DFT results

When orthorhombic VPd3Ni2Ge3 (#38) is calculated with SevenNet-l3i5 (machine-learned potential) (remark: doubtful: it relaxed to a cell whose proportions differ from the given one's by over 8%), the energy of formation is -0.38 eV/atom. When Cu4Zn2ZrGeS8 (Amm2) is calculated with PET-MAD-S 1.6 (machine-learned potential), the energy of formation is -0.78 eV/atom. We ran PBE+D3(BJ) on rhombohedral Sc2F3Br3 (#146) and found that its energy of formation is -2.86 eV/atom. When tetragonal Cs2FI (#127) is calculated with SevenNet-l3i5 (machine-learned potential), the energy of formation is -2.09 eV/atom. When hexagonal CoCu (#187) is calculated with WC (remark: doubtful: it includes the strain energy of another functional's geometry), the energy of formation is 0.16 eV/atom. We ran MACE-MPA-0 (machine-learned potential) on monoclinic Pt3Au2Cu (#12) and found that its energy of formation is -0.04 eV/atom. When InAlNSb (R3m) is calculated with LDA, the energy of formation is -0.09 eV/atom. We ran LDA on tetragonal NbSiAs (#129) (remark: doubtful: it includes the strain energy of another functional's geometry) and found that its energy of formation is -0.67 eV/atom. When monoclinic In2Al4P3As3 (#8) is calculated with PBEsol, the energy of formation is -0.40 eV/atom. When rhombohedral magnesium germanium nitride (MgGeN2) (#160) is calculated with PET-MAD-S 1.6 (machine-learned potential), the energy of formation is -0.54 eV/atom. We ran r²SCAN+D3(BJ)-ATM on a 2D form of 3R-tungsten disulfide (#160) (1-layer slab) and found that its energy of formation is -0.94 eV/atom. When B11 ZrAg (P4/nmm) is calculated with LDA (remark: doubtful: it includes the strain energy of another functional's geometry), the energy of formation is -0.17 eV/atom. When rhombohedral AlIn2GaO6 (#146) is calculated with PBEsol, the energy of formation is -2.05 eV/atom. When a sheet of GeBi2Se2Te2 (R3m) (1 layer) is calculated with LAK (remark: doubtful: it includes the strain energy of another functional's geometry), the energy of formation is -0.08 eV/atom. When a 2D form of monoclinic vanadium tetrafluoride (VF4) (#14) (1-layer slab) is calculated with LDA (remark: doubtful: it includes the strain energy of another functional's geometry), the energy of formation is -2.91 eV/atom. We ran PBE+D3(BJ) on monoclinic Nb2W2Se7Te (#8) and found that its energy of formation is -0.64 eV/atom. When tetragonal TiAuCu2 (#123) is calculated with PBEsol, the energy of formation is -0.11 eV/atom. We ran LDA on hexagonal CaAgAs (#189) and found that its energy of formation is -0.87 eV/atom. When Ti8C5 (R-3m) is calculated with r2SCAN, the energy of formation is -0.90 eV/atom. When Al5In3Ga4As12 (P1) is calculated with PET-OMat-S (machine-learned potential), the energy of formation is -0.35 eV/atom. We ran PET-MAD-S 1.6 (machine-learned potential) on orthorhombic Pb4SnSeTeS3 (#44) and found that its energy of formation is -0.58 eV/atom. We ran r2SCAN on hexagonal ordered Zn0.75Cd0.25Te (#186) (remark: doubtful: it includes the strain energy of another functional's geometry) and found that its energy of formation is -0.55 eV/atom. When orthorhombic ordered W0.5Mo0.5 (#65) is calculated with r2SCAN (remark: doubtful: it includes the strain energy of another functional's geometry), the energy of formation is 0.01 eV/atom. When rhombohedral La2ScAlO6 (#148) is calculated with PBEsol, the energy of formation is -3.53 eV/atom. When cubic CdH2 (#225) is calculated with PET-OMat-S (machine-learned potential), the energy of formation is 0.50 eV/atom. When K2PtH4 (I4/mmm) is calculated with LDA (remark: doubtful: it includes the strain energy of another functional's geometry), the energy of formation is -0.57 eV/atom. We ran rev-vdW-DF2 on Janus PtSSe (P3m1) and found that its energy of formation is -0.44 eV/atom. When cubic CsB3H3 (#225) is calculated with PBEsol, the energy of formation is -0.31 eV/atom. We ran r2SCAN on tetragonal TlAgAl2F8 (#139) and found that its energy of formation is -3.08 eV/atom. We ran PBE on orthorhombic SnPb5S4Se2 (#65) and found that its energy of formation is -0.54 eV/atom. We ran LDA on orthorhombic WGeSi (#42) (remark: doubtful: it includes the strain energy of another functional's geometry) and found that its energy of formation is -0.20 eV/atom. When orthorhombic ZrVB4 (#71) is calculated with r2SCAN (remark: doubtful: it includes the strain energy of another functional's geometry), the energy of formation is -0.81 eV/atom.